K3NaGa6 (I4mm) by LDA -> volume 24.4 Å³/atom
ZrSiC$_2$ (P3m1, #156), (11$\bar{2}$0) surface, 6.6 Å film by PBEsol (remark: doubtful: the cells may differ in a second way, such as a distortion that only some of them made, so their differences needn't come from the stated change) -> ionization potential 3.72 eV